[r2SCAN+rVV10] Ta2Nb2MoSe10 (space group Cm): electronic density of states near the Fermi level (within about 0.4 eV) = 0.555 states/eV per atom
[PBEsol] Hf4Mn (space group I4/m): electronic density of states near the Fermi level (within about 0.4 eV) = 1.036 states/eV per atom